First-principles data

[ωB97M-V/SMD//B3LYP-D4 with 12 explicit outer waters] [Cr(C2H4NO2)(H2O)4]²⁺ complex in water, octahedral, quartet, ligand bound by 1 amine N and 1 carboxyl O; ligand, in any protonation state: glycinate: total intrinsic atomic orbital charge on the outer waters = 0.68 e
[RPBE//r2SCAN+rVV10] LaF3(0001), reaction La* + 3 F* + CH3OH(g) → La vacancy + LaF2(OCH3)(g) + HF(g) at a top La atom (originally bonded to 9 F), surface area of 1.33 nm² per cell (remark: r2SCAN+rVV10 missed its lab check on which materials etch): overall reaction energy per atom removed = 3.70 eV
[optB88-vdW//rev-vdW-DF2] Si-terminated NbSi2(10-12) with an adlayer of (CH3)3CN, in-plane cell area 2.05 nm² (remark: not checked against measurements; the surface itself rearranges; may be far too high, as forms that rebuild the surface were set aside): mean formation energy per adsorbate (4.4 per nm², against CH4(g), NH3(g) and H2(g)) = 2.45 eV, mean formation energy per adsorbate (4.9 per nm², against CH4(g), NH3(g) and H2(g)) = 2.94 eV
[ωB97M-V//ωB97X-D3(BJ)] reaction BH(OH)2(g) → BH(OH)(g) + OH(g) (remark: not checked against measurements): bond dissociation energy at 0 K = 6.40 eV
[LAK on r2SCAN geometries] a-InGaZnO4 (low density, 4.75 g/cc), Ga atom (bonded to 4 O; 3.60 Å from the defect) at interstitial H (charge +1; as a hydroxyl; nearest metals Ga at 2.6 Å, In at 2.8 Å, Ga at 2.9 Å, Zn at 3.0 Å and Zn at 3.4 Å) (remark: such values missed their lab check; a learned potential made the glass; the sign means little, as η is near 1): quadrupole coupling C_Q of ⁷¹Ga = 14.4 MHz
[LAK + defect scattering theory] Al3Ni2 (P-3m1), off-center substitutional Cl at the Ni site (remark: not checked against measurements): residual resistivity in the dilute limit (averaged over directions) = 30.6 μΩ cm per at.%
[PBE0-D3(BJ)] gaseous Ti(SH)4: dipole moment = 0.00 D, HOMO energy = -7.90 eV, calculated HOMO-LUMO gap = 4.89 eV, zero-point energy = 93.7 kJ/mol, standard entropy at 298 K = 420 J/(mol K), harmonic wavenumber of the strongest infrared band = 395 cm-1
[r2SCAN meta-GGA] an O vacancy in amorphous In-Zn oxide (In:Zn = 1:1), mean over samples (remark: a learned potential made the glass; not checked against measurements): long-range migration barrier from the deepest site (charge +2) = 1.15 eV
[RPBE//rev-vdW-DF2] decomposition of adsorbed CFCO to adsorbed CF and adsorbed CO on the Ru(0001) surface: activation barrier from the adsorbed reactant = 0.18 eV
[LDA + Kubo-Greenwood on PBEsol geometries] TiSi2 (Fddd), chemical (antisite) disorder, chemical long-range order 0.74 on a scale from 0 for random to 1 for ordered, stationary atoms, mean over directions (remark: not checked against measurements): residual resistivity = 156 μΩ cm
[PBE0-D3(BJ)//ωB97X-D3(BJ)] gaseous GaHEt2, name: diethylhydridogallium: vertical ionization energy = 8.87 eV
[harmonic transition-state theory on RPBE//rev-vdW-DF2] reaction W(N(CH3)2)* + H* → W* + HN(CH3)2* on Si-terminated tetragonal WSi2(112) (remark: only an estimate, as no saddle converged): log10 of the forward rate constant in s⁻¹ (200 °C, per site at unit coverages) = -7.9, log10 of the forward rate constant in s⁻¹ (300 °C, per site at unit coverages) = -4.3, log10 of the forward rate constant in s⁻¹ (400 °C, per site at unit coverages) = -1.8, log10 of the backward rate constant in s⁻¹ (300 °C, per site at unit coverages) = 9.4
[r2SCAN+rVV10] atomic Cl adsorbed on bare MgO(100), coverage 0.71 per nm²: shortest bond from adsorbate Cl to surface Mg = 2.65 Å
[r2SCAN+rVV10 on rev-vdW-DF2 geometries] bare Co(0001), ordered monolayer of the carboxylic acid C9H18O2 (R-COOH → RCOO* + ½ H2, R = octyl), 3.81 molecules per nm², 1 per cell (remark: not checked against measurements): reaction energy per molecule (from the uncoated surface and the gas, negative if favourable) = -1.70 eV, work function of the uncoated surface = 5.11 eV
[HSE06 (relaxed in HSE06)] F dopant at the O site of amorphous In-Zn-O with cation ratio In:Zn = 1:5, avg. over sites (remark: a learned potential made the glass; not checked against measurements; some of its traps are shallow in r2SCAN, and may ionise in a larger cell): transition level below conduction band (+1/-1) = -0.90 eV
[LAK with a full core hole on r2SCAN geometries] amorphous multicomponent oxide with In, Ga and Zn cations in a mole ratio of 3:1:1, O atom (neighbours Zn at 1.92 Å (which has 4 O), Zn at 1.94 Å (4 O), Zn at 1.96 Å (4 O), In at 2.17 Å (6 O); 2.98 Å from the defect) at an O vacancy (charge 0; the missing O was bonded to 2 In and 2 Zn; nearest metals In at 1.7 Å, Zn at 2.1 Å, In at 2.2 Å, Zn at 2.6 Å and Ga at 3.2 Å), convolved with a 1 eV broadening function, energies calibrated on the observed peak of ZnO (remark: not checked against measurements; a learned potential made the glass): peak cross-section of the O K-edge absorption (1st of 2 peaks) = 1.10 Mb, peak cross-section of the O K-edge absorption (2nd of 2 peaks) = 0.41 Mb
[scalar-relativistic r2SCAN] isolated B⁰–K⁰ atom pair, lowest state identified, atoms colliding head-on, vs. initial relative kinetic energy (remark: not checked against measurements): distance of closest approach (at 1 eV) = 1.801 Å, distance of closest approach (at 3 eV) = 1.579 Å, distance of closest approach (at 10 eV) = 1.249 Å, distance of closest approach (at 30 eV) = 0.988 Å, distance of closest approach (at 100 eV) = 0.731 Å, distance of closest approach (at 300 eV) = 0.4898 Å
[B2GP-PLYP-D3(BJ)//ωB97X-D3(BJ)] the gas-phase dissociative ionization e⁻ + MoCl4Br → MoCl4⁺ + Br + 2 e⁻ (remark: not checked against measurements): thermochemical threshold energy at 0 K = 10.11 eV
[r2SCAN meta-GGA] Al7ScN8 (Cm), boron at the nitrogen position (BN), ordered-alloy cell, site 2a, Al coordination number 4, mean interatomic distance to these Al atoms 1.94 Å (remark: the spin is unsure): unpaired electrons (charge +4) = 0.0, unpaired electrons (charge +3) = 1, unpaired electrons (charge +1) = 3, unpaired electrons (charge 0) = 2, unpaired electrons (charge -1) = 1, unpaired electrons (charge -2) = 0.0
[r2SCAN+rVV10] one Al atom on free-standing pristine graphene, at 2% biaxial tension, where it lands, in a periodic sheet of 72 atoms: work function (on the atom's side) = 3.66 eV
[r2SCAN + T-matrix and Boltzmann transport] monoclinic ZrO2, zirconium monovacancy (V_Zr), defects of charge -4, no scattering by free electrons or holes, mean over crystal directions (remark: this method missed its lab check on dopants that give free carriers; the defect's scattering is probably a little low; the change in the bonds probably reaches beyond the atoms calculated; the host's anharmonic force constants fit less well than usual; a lower structure may have been missed; this charge state may not be the stable one): lattice thermal conductivity at 300 K (1e17 defects/cm³) = 10.8 W/(m K), lattice thermal conductivity at 300 K (1e18 defects/cm³) = 10.7 W/(m K), lattice thermal conductivity at 300 K (1e19 defects/cm³) = 10.1 W/(m K), lattice thermal conductivity at 300 K (1e20 defects/cm³) = 7.13 W/(m K), lattice thermal conductivity at 300 K (1e21 defects/cm³) = 3.21 W/(m K)
[HSE06 on r2SCAN geometries] amorphous multicomponent oxide with In, Ga and Zn cations in a mole ratio of 1:3:6, O atom (bonded to 1 Ga and 2 Zn; 2.96 Å from the defect) at an O vacancy (charge 0; the missing O was bonded to 2 Ga and 2 Zn; nearest metals Ga at 1.4 Å, Ga at 1.6 Å, Zn at 2.1 Å, Zn at 2.5 Å and Zn at 3.3 Å) (remark: such values missed their lab check; a learned potential made the glass): quadrupole coupling C_Q of ¹⁷O = 4.96 MHz
[DD-PBE0 on HSE06 geometries] 4H-SiC (P63mc), magnesium–hydrogen complex (Mg_Si–H_i), 4H phase, +1 charge state, spin-1 state, on the Si k site, near-Cs symmetry (remark: such values missed their lab check; not corrected for spin contamination; values under 150 MHz may be the supercell's): zero-field splitting D (spin-spin part only) = 1353 MHz, size of the zero-field splitting E (spin-spin part only) = 125 MHz
[r2SCAN+rVV10//rev-vdW-DF2] the reaction AlF3* → AlF2* + F* on Ir(111) (remark: the same calculation in rev-vdW-DF2 missed its lab check): activation barrier from the adsorbed reactant = 1.14 eV, energy of the transition state relative to the gas-phase reactant = -0.55 eV